Compound; System; Functional; Remark; Result
gaseous GeH3(NHMe); name: (methylamino)germane; binary-encounter-Bethe (BEB) theory on Hartree-Fock orbitals with an ωB97M-V threshold; not checked against measurements; "electron-impact TICS at 10 eV 0.164 Å²; electron-impact TICS at 12 eV 0.476 Å²; electron-impact TICS at 15 eV 1.46 Å²; electron-impact TICS at 20 eV 3.66 Å²; electron-impact TICS at 30 eV 6.87 Å²; electron-impact TICS at 50 eV 9.32 Å²"
amorphous Al2O3 with 7.2 OH per nm²; "reaction [C6H13S]* + MoCl5 → Cl* + [C6H13S]MoCl4 at a full inhibitor layer of hexanethiol (bound by HexSH + OH* → C6H13S* + H2O; 4.5 per nm²), less one molecule per cell,, 1.11 nm² cell"; r²SCAN+rVV10; "not checked against measurements; in the adsorbed product the ligand only bridges to the surface; one patch of a glass that a learned potential made; the slab has a lower form"; ΔE_rxn (separated reactants → adsorbed products) -1.71 eV